DFT results

| Crystal | Space group | System | measured | Functional | Remark | Result |
|---|---|---|---|---|---|---|
| monoclinic Gd2MoO6 | - | - | - | DFT (r2SCAN) | the magnetic order is undecided | magnetization M 0.00 μB/atom |
| monoclinic Al2 O5 Sn1 | Cm, #8 | - | - | DFT (r2SCAN) | - | formation energy per atom -2.68 eV atom⁻¹ |
| trigonal Ca2 Mg1 S3 | P-3m1, #164 | - | - | hybrid DFT (HSE06) | - | magnetization M 0.00 μB/atom |
| Cu | Fm-3m | (111) surface | work function = 4.94 eV (single crystal, (111) face, clean surface) | DFT (r2SCAN) | - | vacuum work function 4.87 eV |
| D4 AgSbTe2(110) slab | - | - | - | DFT (r2SCAN) | - | surface energy 0.29 J/m^2 |
| Pb2SiS4 | P21/c | - | density = 5.44 g/cm³ (monoclinic, directly measured density) | r²SCAN+rVV10 | - | crystallographic density D_x 5.43 g/cc; energy above the lowest-energy combination of other phases -22 meV per atom; E_coh 4.09 eV atom⁻¹ |
| trigonal Ga5 Se6 | P-3, #147 | - | - | hybrid DFT (HSE06) | - | mean atomic volume 26.7 Å³/atom |
| Cs2BeTiO4 | F-43m | - | - | DFT (r2SCAN) | - | ion-clamped dielectric constant (r²SCAN) 3.54 |
| monoclinic Bi5 Ir2 O12 | C2/m, #12 | - | - | DFT (r2SCAN) | - | average 400–700 nm optical absorption per particle volume for a small spherical nanoparticle in water 6.3 μm² per μm³ |
| rhombohedral Ca3 La1 O4 | R-3m, #166 | - | - | r²SCAN, from the optical spectrum | - | intraband plasma frequency 3.07 eV |
| tetragonal Ba6 Bi3 F8 Sr1 | P4/mmm, #123 | wavelength: 633, thickness: 10 | - | DFT (PBEsol) | - | minimum principal-axis plasma energy ħω_p,min 0.04 eV; ratio of the second-largest to the largest principal plasma energy 1; photon-energy span of the optically clear window above the lowest-lying plasmon mode 1.11 eV; optical reflectivity at a wavelength of 633 nm 28 %; localized surface plasmon resonance quality factor −ε_1/ε_2 at 633 nm 0.00; perceptual lightness L* 39 |
| cubic Hf1 Pt2 | Fm-3m, #225 | - | - | DFT (r2SCAN) | - | mean atomic volume 19.9 Å³/atom |
| rhombohedral Al3 N5 Zn1 Zr1 | R3m, #160 | gap: HSE06, wavelength: 589, thickness: 500 | - | an independent-particle absorption spectrum (r²SCAN, shifted to HSE06's gap) | - | theoretical absorption onset relative to the band gap 0.74 eV; refractive index at 589 nm 2.40; birefringence (λ = 589 nm) 0.038 |
| monoclinic In4 Mg2 S5 Se3 | Cm, #8 | - | - | r²SCAN+rVV10 | - | magnetization M 0.00 μB/atom |
| monoclinic Mg1 P4 Si2 Zn1 | Pc, #7 | - | - | r²SCAN+rVV10 | - | formation energy per atom -0.44 eV atom⁻¹ |
| monoclinic Al7 Ga5 O17 | Cm, #8 | - | - | hybrid DFT (HSE06) | - | theoretical min. direct gap 4.39 eV |